First-principles data

monoclinic Ge6H22N2O6P2 (P2_1/c, #14) by rVV10 => heat of formation -0.48 eV per atom